Task: estimate the HSE06 result for a pair made of Nb replacing Hf and La replacing Hf in monoclinic HfO2 in P2_1/c, #14 (charge -1, spin 1/2, about C1 symmetry, nucleus: O with 1 Hf at 2.01 Å, 1 Nb at 2.02 Å and 1 La at 2.39 Å, 2.02 Å from the atom with the most spin).
Answer: isotropic ¹⁷O HFCC 3.25 MHz, anisotropic part b of the ¹⁷O hyperfine interaction (A∥ = a_iso + 2b) -5.08 MHz, quadrupolar coupling constant χ of oxygen-17 -2.16 MHz, EFG asymmetry parameter η 0.85, spin density integrated over the atom's Voronoi cell 0.041 electrons and site-projected net spin of p character (PAW sphere) 0.010 electrons